beta-SiC, complex of a silicon vacancy and substitutional nitrogen on the carbon site, most stable geometry for each charge state
functional: DFT-HSE06
remark: the spin is unsure; not checked against measurements
ε(+1/0) − E_VBM at ΔV/V = -1.5% (hydrostatic): 0.101 eV
ε(+1/0) − E_VBM at ΔV/V = +1.5% (hydrostatic): 0.098 eV
charge transition level ε(+1/0) relative to the VBM at -2% biaxial strain in the (001) plane, most favorable defect orientation: 0.036 eV
ε(+1/0) − E_VBM for the lowest-energy orientation under [110] uniaxial stress at -1% strain: 0.035 eV
ε(+1/0) − E_VBM for the lowest-energy orientation under [110] uniaxial stress at +1% strain: 0.069 eV